DFT results

With DFT (r2SCAN), we obtain for orthorhombic Ir₃CuZn₄ in #65 a density of 13.96 g cm⁻³ and an average distance from each atom to its closest neighbor of 2.570 Å.
Calculations on orthorhombic CoRu₃Ni₃ in #44 with DFT-PBEsol yield a density of 10.86 g cm⁻³, an average distance from each atom to its closest neighbor of 2.476 Å, an a of 2.584 Å, a unit cell dimension b of 3.598 Å, a lattice parameter c of 17.70 Å and a mean radius of the first coordination shell around the ruthenium site of 2.564 Å.
Calculations on tetragonal MnGa₂ in #123 with DFT (r2SCAN) yield a density of 6.615 g cm⁻³, an average distance from each atom to its closest neighbor of 2.524 Å, an a of 4.314 Å, a lattice parameter c of 2.622 Å and a mean bond length between the Mn site and its 10 nearest neighbours of 2.544 Å.
With DFT-PBEsol, we obtain for cubic Y₂AuIr in #225 a density of 11.34 g cm⁻³, an average distance from each atom to its closest neighbor of 2.999 Å, an a of 6.926 Å and a mean bond length between the Ir site and its 8 nearest neighbours of 2.999 Å.
With DFT (r2SCAN), we obtain for orthorhombic CaHfN₂ in #74 (P-1 order) a density of 7.995 g cm⁻³, an average distance from each atom to its closest neighbor of 2.272 Å, an a of 6.555 Å, a unit cell dimension b of 9.390 Å and a lattice parameter c of 6.656 Å.
Calculations on trigonal YOF with rVV10 yield a density of 5.105 g cm⁻³, an average distance from each atom to its closest neighbor of 2.331 Å, an a of 3.828 Å, a lattice parameter c of 19.05 Å and a mean bond length between the Y site and its 8 nearest neighbours of 2.366 Å. Experimentally, it has a density of 5.23 g/cm³ (rhombohedral, powder, X-ray density, X-ray diffraction) and a = 3.797, c = 18.89 Å (rhombohedral, powder, hexagonal axes, X-ray diffraction).
With DFT (r2SCAN), we obtain for tetragonal Cr₂N in #136 a density of 6.777 g cm⁻³, an average distance from each atom to its closest neighbor of 1.882 Å, an a of 4.592 Å, a lattice parameter c of 2.742 Å and a minimum distance from Cr to any other atom of 1.882 Å. Experiment gives Cr2N (hexagonal, P-31m) a density of 6.51 g/cm³ (theoretical).
With r2SCAN+rVV10, we obtain for monoclinic CoGeO₂ in #8 (remark: not the ground state) a density of 6.275 g cm⁻³, an average distance from each atom to its closest neighbor of 1.892 Å, an a of 14.48 Å, a unit cell dimension b of 2.816 Å, a lattice parameter c of 4.247 Å and a cell angle beta (conventional cell) of 90.02 °.
With DFT (r2SCAN), we obtain for bixbyite In₂O₃ a density of 6.995 g cm⁻³, an average distance from each atom to its closest neighbor of 2.144 Å, an a of 10.18 Å and a mean bond length between the In site and its 6 nearest neighbours of 2.193 Å. When In2O3 (Ia-3) is measured, the density is 7.08 g/cm³ (298 K) and a = 10.118 Å (bulk).
Calculations on MgAl2Se4 in Ima2 (Ima2 order) with hybrid DFT (HSE06) yield a density of 3.727 g cm⁻³, an average distance from each atom to its closest neighbor of 2.401 Å, an a of 7.985 Å, a unit cell dimension b of 8.035 Å and a lattice parameter c of 10.95 Å.
Calculations on rhombohedral AuTePSe in #160 with DFT (r2SCAN) yield a density of 6.724 g cm⁻³, an average distance from each atom to its closest neighbor of 2.546 Å, an a of 4.475 Å, a lattice parameter c of 18.56 Å and a mean bond length between the Au site and its 4 nearest neighbours of 2.667 Å.
With r2SCAN+D3(BJ), we obtain for KrF2 in Fm-3m a density of 3.716 g cm⁻³, an average distance from each atom to its closest neighbor of 2.605 Å, an a of 6.016 Å and a minimum distance from Kr to any other atom of 2.605 Å. Experimentally, KrF2 (tetragonal) has a density of 3.24 g/cm³ (298 K).
Calculations on monoclinic CaMg₃Hf₄Co₆ in #6 with DFT (r2SCAN) yield a density of 8.544 g cm⁻³, an average distance from each atom to its closest neighbor of 2.556 Å, an a of 7.272 Å, a unit cell dimension b of 4.374 Å, a lattice parameter c of 7.681 Å and a cell angle beta (conventional cell) of 110.1 °.
With DFT-PBEsol, we obtain for Cr2Ir in Cmcm a density of 13.29 g cm⁻³, an average distance from each atom to its closest neighbor of 2.523 Å, an a of 2.644 Å, a unit cell dimension b of 13.57 Å, a lattice parameter c of 4.127 Å and a mean bond length between the Cr site and its 12 nearest neighbours of 2.600 Å.
Calculations on tetragonal Pt₄Ni₃Sn in #139 (spins alternating (100) planes) with DFT-PBEsol yield a density of 16.12 g cm⁻³ and an average distance from each atom to its closest neighbor of 2.629 Å.
Calculations on CoAg2Cu3Sn6 in P3m1 with DFT (r2SCAN) yield a density of 8.278 g cm⁻³, an average distance from each atom to its closest neighbor of 2.620 Å, an a of 4.136 Å, a lattice parameter c of 15.95 Å and a mean bond length between the Ag site and its 8 nearest neighbours of 2.843 Å.
Calculations on Sc3In3SnSe8 in R-3m with DFT-PBEsol yield a density of 5.335 g cm⁻³, an average distance from each atom to its closest neighbor of 2.777 Å, an a of 7.780 Å, a lattice parameter c of 21.91 Å and a mean bond length between the Sn site and its 6 nearest neighbours of 2.761 Å.
With hybrid DFT (HSE06), we obtain for triclinic K₂AlGaSe₄ in #1 a density of 3.278 g cm⁻³, an average distance from each atom to its closest neighbor of 2.639 Å, an a of 7.741 Å, a unit cell dimension b of 7.743 Å and a lattice parameter c of 12.79 Å.
With r2SCAN+rVV10, we obtain for monoclinic Pb₄H₈N₂S₂ in #15 a density of 5.994 g cm⁻³, an average distance from each atom to its closest neighbor of 1.566 Å, an a of 12.89 Å, a unit cell dimension b of 6.095 Å, a lattice parameter c of 13.54 Å and a cell angle beta (conventional cell) of 104.6 °.
With DFT-PBEsol, we obtain for HfMo2C2 in R-3m a density of 10.78 g cm⁻³, an average distance from each atom to its closest neighbor of 2.142 Å, an a of 3.081 Å, a lattice parameter c of 22.17 Å and a mean bond length between the Mo site and its 3 nearest neighbours of 2.110 Å.
With DFT (r2SCAN), we obtain for Mo2RuCo5 in Amm2 (remark: doubtful: a missing or small moment may come from starting with too little spin, or none) a density of 10.41 g cm⁻³, an average distance from each atom to its closest neighbor of 2.496 Å, an a of 4.097 Å, a unit cell dimension b of 5.136 Å, a lattice parameter c of 8.912 Å and a mean bond length between the Ru site and its 12 nearest neighbours of 2.558 Å.
Calculations on Ti2Ir2Co2MgGa in P-4m2 with DFT (r2SCAN) yield a density of 10.46 g cm⁻³, an average distance from each atom to its closest neighbor of 2.605 Å, an a of 4.268 Å, a lattice parameter c of 6.030 Å and a mean bond length between the Mg site and its 8 nearest neighbours of 2.628 Å.
Calculations on trigonal Hg₃SSe₂ in #156 with DFT (r2SCAN) yield a density of 7.693 g cm⁻³, an average distance from each atom to its closest neighbor of 2.631 Å, an a of 4.316 Å, a lattice parameter c of 21.18 Å and a mean bond length between the Hg site and its 4 nearest neighbours of 2.646 Å.
With DFT (r2SCAN), we obtain for orthorhombic CaLi₄P₂ in #65 a density of 1.713 g cm⁻³, an average distance from each atom to its closest neighbor of 2.509 Å, an a of 4.055 Å, a lattice parameter c of 4.059 Å and a mean radius of the first coordination shell around the lithium site of 2.861 Å.